crystal  space group  case  method  remark  density of states within about 0.4 eV of the Fermi level [states/eV per atom]  energy relative to the unstrained cell [meV/atom]  mean in-plane stress, positive in tension [GPa]
hexagonal Mo₃ReS₈  P6̄m2, No. 187  under biaxial strain of +2.4% in the (0001) plane, other dimensions fixed  GFN1-xTB (tight binding)  doubtful: it relaxed to a cell whose proportions differ from the given one's by over 8%  0.201  12.16  4.358